CoSn4 (P4/nbm, tetragonal) (-0.5% (001) biaxial strain) was studied in DFT (PBEsol) (remark: doubtful), where its average DOS within approximately ±0.2 eV of the Fermi level equals 0.405 states/eV per atom.

YZr2Co3 (P4/mmm) was studied in MS2 (remark: doubtful), where its average DOS within approximately ±0.2 eV of the Fermi level equals 0.457 states/eV per atom and its maximum local spin moment equals 1.242 μB.

MgCdCu4P4 (C2/m, monoclinic) was studied in vdW-DF-cx, where its average DOS within approximately ±0.2 eV of the Fermi level equals 0.472 states/eV per atom.

Within DFT (r2SCAN), In3O (R-3c, rhombohedral) is found to have an average DOS within approximately ±0.2 eV of the Fermi level of 0.275 states/eV per atom.